Simulation summary

Cl-passivated Si(001)-(2×1) with +1.5% biaxial in-plane strain, reaction H(g) + Cl* → HCl(g) (abstraction by a radical) at a surface Si atom, surface cell area 2.44 nm² by rev-vdW-DF2//r2SCAN+rVV10 (remark: not checked against measurements) => E_ads of the unreacted molecule (negative = bound) -0.05 eV, reaction energy from separated reactants to separated products -0.49 eV, pre-desorption reaction energy, from separated reactants to adsorbed products -0.63 eV, product desorption energy 0.14 eV
a free-standing (001) film of 6 cation layers cut from brookite (Pbca) TiO2, indexed on a 9.2 × 5.4 × 5.1 Å cell, at +2% biaxial strain, bare by one-shot HSE06 on r2SCAN+rVV10 orbitals and geometries (remark: not checked against measurements; these methods wrongly put other TiO2 phases below rutile) => energy relative to the bulk rutile (P42/mnm) phase without strain 208.8 meV per cation, energy of the equally strained crystal that it was cut from relative to the bulk rutile (P42/mnm) phase without strain -13.3 meV per cation
Mo(C₆H₆)₂ on clean Mo(110), coverage 0.89 per nm², reacted: split into MoC12H11 (on Mo) and H (on Mo), 3 Mo-C and 2 C-H bonds opened and 1 Mo-H bond formed by r2SCAN+rVV10 (remark: this method missed its lab check; other products may be lower) => reactive chemisorption energy, gas-phase reference (negative = exothermic) -4.26 eV
β-Si3N4(0001) with 6.0 NH2 and 6.0 NH per nm², band of the symmetric N-H stretch of weakly hydrogen-bonded NH2 bonded to Si (5 modes per cell) at the reacting site before the step N-H* + Hf(NMe2)4 → N-Hf(NMe2)3* + HNMe2, 1.5 nm² cell by rev-vdW-DF2 (remark: not checked against measurements) => IR intensity per cell from the dynamic dipole normal to the surface 0.1 km/mol
wurtzite GaN with Zn on 2.08% of the cation sites and O on 2.08% of the anion sites, stress-free, one quasi-random Ga47ZnN47O cell, single domain by r²SCAN (remark: not checked against measurements) => e33 0.74 C m⁻², e31 -0.41 C m⁻², e15 -0.28 C m⁻², e31,f piezoelectric coefficient of a substrate-clamped film -0.58 C m⁻²
V_O–2F complex near the interface of a-SiO₂ on a-InGaZnO₄, 2.2 angstroms inside the InGaZnO₄ (amorphous) from interface 2 by r²SCAN (remark: one site in one model; shallow levels aren't counted) => stable defect charge from VBM to CBM of amorphous InGaZnO₄ 0.00 e
amorphous InGaZnO₄ with 6.9×10¹⁴ OH/cm², reaction O-GaEt2* + H2O → O-GaEt(OH)* + C2H6 (co-reactant's ligand exchange; following O-H* + GaEt3 → O-GaEt2* + C2H6; the grafted Ga is bonded to two O of the surface), surface cell area 1.16 nm² by transition-state theory on rev-vdW-DF2//r2SCAN+rVV10 (remark: r2SCAN+rVV10 missed its lab check on barriers; a lower path may exist; one patch of a glass that a learned potential made) => log10(rate/s⁻¹) per free site from the gas at 1 Torr, 100 °C -4.5, log10(rate/s⁻¹) per free site from the gas at 1 Torr, 200 °C -3.2, log10(rate/s⁻¹) per free site from the gas at 1 Torr, 300 °C -2.4, log10(rate/s⁻¹) per free site from the gas at 1 Torr, 400 °C -1.8
tetragonal KNbO₃(001) film (space group P4mm) between two short-circuited RuO₂-terminated SrRuO₃(001) electrodes, 17 cation planes with KO outermost, SrRuO₃ (Pm-3m perovskite) strained to the film's in-plane cell, sharp-interface monodomain model by r2SCAN+rVV10 (remark: not checked against measurements; sensitive to spin) => out-of-plane E-field in the film (negative if depolarizing) -2.7 MV/cm
EtOH adsorbed on bare β-Ga2O3(010), molecular adsorption, coverage 0.73 nm⁻² by r2SCAN+rVV10 (remark: the surface is metastable, as it has a lower form) => net charge of the adsorbed species by Bader partitioning 0.05 e, vacuum level shift ΔE_vac due to adsorption -0.63 eV
SiF2 adsorbed on bare C54-TiSi2(001), coverage 0.64 per nm², intact by rev-vdW-DF2 (remark: not checked against measurements; may include a relaxation of the slab itself; the thin slab distorts; the surface is metastable, as it has a lower form; a bond of the surface opens) => adsorption energy E_ads (negative = exothermic) -2.26 eV
SiO₂(101) (α-cristobalite, single SiOH: 4.9 nm⁻²), surface O atom (bonded to Si, and to Si of the adsorbate; 0.1 Å above the adsorbate-free surface's top heavy atom) beside the adsorbed product of the step O-Si(SiCl3)Cl2* + H2O → O-Si(SiCl3)Cl(OH)* + HCl (earlier: Si2Cl6 binds at O-H and loses Cl as HCl; SiCl3 = trichlorosilyl), surface coverage 0.61 nm⁻² by r2SCAN on r2SCAN+rVV10 geometries (remark: the product may have lower forms) => ground-state Bader charge of O -1.62 e, O Bader charge (core-hole state, incl. hole charge) -0.91 e
α-Al2O3 [R-3c], Ge on Al's site next to a vacancy of O, charge 0, spin 1/2, about C1 symmetry by PBEsol on HSE06 geometries => N↑ − N↓ summed over all Al atoms 0.34 electrons, N↑ − N↓ summed over all Ge atoms 0.26 electrons, N↑ − N↓ summed over all O atoms 0.41 electrons
Cl–Ru pair (neutral atoms, isolated), lowest electronic state found, head-on collision, vs. center-of-mass energy by scalar-relativistic LDA (remark: not checked against measurements) => distance of closest approach at 1000 eV 0.552 Å, distance of closest approach at 3000 eV 0.3785 Å
bixbyite In₂O₃, point defect Cl(O), defect charge of +1 by r²SCAN => separation between chlorine and its 4th closest neighboring indium atom 2.65 Å, Cl–In stretching force constant for the 4th nearest In atom 2.7 eV/Å²
clean GaAs(001)-β2(2×4), reaction As4(g) → As4* (adsorption of a growth species), 2.55 nm² cell by HSE06-D3(BJ)//r2SCAN+rVV10 (remark: not checked against measurements) => Ead (< 0 for a bound adsorbate) -1.42 eV
gas-phase reaction SbH2(nPr) → SbH2 + nPr by PBE0-D3(BJ) => BDE_298 222.0 kJ mol⁻¹, entropy of reaction at 298 K and 1 bar 177 J/(mol K)
gas-phase dissociative electron attachment e⁻ + Te(NMe2)(OH) → Te(OH)⁻ + NMe2 by CCSD(T)//ωB97X-D3(BJ) (remark: not checked against measurements) => reaction threshold energy from thermochemistry at 0 K 0.23 eV
ZrO₂:Sc (Pca2₁, 6.25% cation-site substitution, 1.56% of O sites vacant for charge balance), (111) film, +3% biaxial strain, Zr₃₀Sc₂O₆₃ SQS cell, single domain, axis 1 = long axis, axis 3 ∥ P (fluorite reference) by LDA (remark: not checked against measurements) => e33 -1.98 C m⁻², e31 -1.53 C m⁻², e32 -2.81 C m⁻², e15 -0.10 C m⁻², e24 1.46 C m⁻²
thermal ALD of Ir on Ir(111) from IrCp(CO)2, then H2O2, doses: 10 Pa for 2 s then 100 Pa for 10 s, with 5 s purges by a mean-field microkinetic model on RPBE//rev-vdW-DF2 (worse than guessing on published processes) (remark: this model missed its lab check; the precursor already loosens a ligand as it lands; the model has no sink for the precursor's carbon, so any that stays limits growth; etching; that may be false, as this functional puts deposition too far uphill; etching may be this functional's error) => net Ir gain per ALD cycle at a substrate temperature of 400 °C -200 atoms/nm²
bare Cu(111) versus methylated amorphous SiO2 (a model of SiOCH), with 2.8 Si-CH3 and 1.4 OH per nm², initial uptake of tricarbonyl(1,3-cyclohexadiene)ruthenium with no inhibitor, precursor at 10 Pa by transition-state theory on r2SCAN+rVV10 (no better than guessing on published processes) (remark: this method missed its lab check on sticking probabilities; first steps on ideal surfaces, not a film's selectivity; one patch of a glass that a learned potential made; the limits are for a further step that takes 1 s or no time; the slab may have a lower form; this approach missed its lab check on selectivity) => lower bound on the uptake rate on Cu(111) relative to that on SiOCH at 150 °C, as log10 14.6, lower bound on the uptake rate on Cu(111) relative to that on SiOCH at 250 °C, as log10 12.8, lower bound on the uptake rate on Cu(111) relative to that on SiOCH at 350 °C, as log10 9.5, orders of magnitude by which uptake on Cu(111) is faster than on SiOCH at 150 °C, upper limit 15.6, orders of magnitude by which uptake on Cu(111) is faster than on SiOCH at 250 °C, upper limit 14.8, orders of magnitude by which uptake on Cu(111) is faster than on SiOCH at 350 °C, upper limit 13.5
C2 adsorbed on Ru(0001) precovered with 5.9 N per nm², 1.02 nm² cell by optB88-vdW//rev-vdW-DF2 (remark: the same calculation in rev-vdW-DF2 missed its lab check on clean surfaces; the layer rearranges into a higher form than its reference, and a lower one may exist) => formation energy referenced to gas-phase CH₄ and H₂ 3.89 eV, change in adsorption energy relative to the clean surface (positive = weaker binding) 0.85 eV
gas-phase reaction Ni(CO)3(PMe3) → Ni(CO)2(PMe3) + CO by CCSD(T)//PBE0-D3(BJ) (remark: the program warned about an electronic state) => BDE_298 136.9 kJ mol⁻¹
Cu(111) (clean surface), C atom (bonded to 3 H and Al; one of 2 alike) of intact adsorbed AlMe2F, surface coverage 1.14 nm⁻² by r2SCAN ΔSCF on r2SCAN+rVV10 geometries (remark: not checked against measurements) => core-level C 1s binding-energy shift (relative to C bonded to 3 H and Al in gaseous AlMe2F, after adding the adsorbate-free surface's work function) -2.31 eV, initial-state part of the C 1s shift (relative to C bonded to 3 H and Al in gaseous AlMe2F, after adding the adsorbate-free surface's work function) 0.09 eV, final-state (screening) part of the C 1s shift (relative to C bonded to 3 H and Al in gaseous AlMe2F, after adding the adsorbate-free surface's work function) -2.40 eV
Si-N bond breaking by H2O (aqueous, Si3N4 cluster model Si(NH₂)F₂-NH₂), 3 additional explicit water molecules, pure water, associative mechanism by r2SCAN-D4/SMD//B3LYP-D4 (remark: this method missed its lab check) => relative Gibbs energy of the pre-reactive complex (25 °C, separated reactants as zero) 17.1 kJ mol⁻¹, Gibbs energy change from the separated reactants to the first intermediate (adduct) at 25 °C 25.4 kJ mol⁻¹, relative Gibbs energy of the adduct INT2 (25 °C, separated reactants as zero) 26.2 kJ mol⁻¹, G(INT3, adduct) − G(separated reactants) at 25 °C -38.0 kJ mol⁻¹, relative Gibbs energy of TS4 (Si-N bond breaking, 25 °C, separated reactants set to zero) -16.2 kJ mol⁻¹, ΔGPC relative to isolated reactants (T = 25 °C) -82.1 kJ mol⁻¹
a-In–Ga–Zn–O with cation ratio In:Ga:Zn = 2:1:2, Ga atom (bonded to 5 O; 2.29 Å from the defect) at interstitial H (charge +1; as a hydroxyl; nearest metals Ga at 2.3 Å, Zn at 2.4 Å, Ga at 2.5 Å, Ga at 2.9 Å and In at 3.3 Å) by r²SCAN (remark: such values missed their lab check; a learned potential made the glass; includes a lasting rearrangement of the glass) => ⁷¹Ga C_Q -10.0 MHz, quadrupolar asymmetry 0.78
RhCl adsorbed on the Rh(111) surface precovered with 4.0 × 10^14 I atoms/cm², 1.01 nm² surface supercell by rev-vdW-DF2 (remark: this method missed its lab check on clean surfaces) => formation energy (reference species: Rh(s), HCl(g), H₂(g)) 0.04 eV, change in adsorption energy relative to the clean surface (positive = weaker binding) -0.20 eV
indiffusion of atomic oxygen at the aluminum/nickel-terminated NiAl(110) surface, θ_O = 10.0 nm⁻² (7 atoms/cell), least-bound atom, IS: lowest subsurface minimum at depth ≤ 2.15 Å, FS: lowest minimum at depth 2.15–4.3 Å, rest of the adlayer still adsorbed by r2SCAN+rVV10 + harmonic transition-state theory on rescaled rev-vdW-DF2 geometries and vibrations (remark: not checked against measurements) => log10 of the rate coefficient in 1/s at 200 °C -4.2, log10 of the rate coefficient in 1/s at 300 °C -1.2, log10 of the rate coefficient in 1/s at 400 °C 0.9
gaseous AlMe2(OtBu), name: (tert-butoxo)dimethylaluminium by binary-encounter-Bethe (BEB) theory on Hartree-Fock orbitals with an ωB97M-V threshold (remark: not checked against measurements) => k_ion (Maxwellian electrons, kBT = 2 eV) 3.3e-16 m³/s, k_ion (Maxwellian electrons, kBT = 3 eV) 3.1e-15 m³/s, k_ion (Maxwellian electrons, kBT = 5 eV) 2.3e-14 m³/s, k_ion (Maxwellian electrons, kBT = 10 eV) 1.3e-13 m³/s
aqueous cleavage of the Sn-O bond of Sn(OH)3-OIn(OH)2(H2O) (a cluster model of an oxide of In, Ga, Zn or Sn, such as IGZO or ITO) by HF, explicit solvation by 3 further H2O, 1 mol dm⁻³ etchant, mechanism in which the metal first coordinates the new ligand by ωB97M-V/SMD//B3LYP-D4 (remark: this method missed its lab check; the metal has fewer neighbors than in many solids, so may react far more easily than its film; the metal may hold too few waters; ωB97M-V's barriers on metals are below measured ones; forms with a further bridge, which can be much lower, were left out) => gas-phase electronic term ΔE‡_gas of the Gibbs energy of activation at 25 °C 69.4 kJ mol⁻¹, implicit solvation contribution to the free energy barrier at 25 °C -18.8 kJ mol⁻¹, ZPE part of the Gibbs barrier (25 °C) 0.9 kJ mol⁻¹, finite-temperature enthalpy correction to the Gibbs free energy barrier (without ZPVE) at 25 °C -1.8 kJ mol⁻¹, -TΔS term in the Gibbs free energy barrier at 25 °C 3.1 kJ mol⁻¹
gaseous Al(nBu)Cl2, name: butyldichloroaluminium by binary-encounter-Bethe (BEB) theory on Hartree-Fock orbitals with an ωB97M-V threshold (remark: not checked against measurements) => σ_ion (total, electron impact, 100 eV) 18.3 Å², σ_ion (total, electron impact, 200 eV) 14.3 Å², σ_ion (total, electron impact, 500 eV) 8.23 Å², σ_ion (total, electron impact, 1000 eV) 4.95 Å²
HfO₂ [Pca2₁], point defect Cuᵢ by HSE (remark: a lower state may be missing; the carriers may be the host's own; a charge may not be stable; a further charge may be stable; this method missed its lab check) => max. stable charge state q 3 e
vapor-phase Ir(SiH₃)(CO)₂ splitting into neutral Ir(SiH₃)(CO) and CO fragments by PBE0-D3(BJ)//ωB97X-D3(BJ) (remark: not checked against measurements) => ΔE_diss(0 K) 2.18 eV